kinetic Monte Carlo on r2SCAN (VASP) predicts that O/Ru(0001) after exposure to 3 L of O2 at 300 K has an oxygen coverage of 0.092 ML.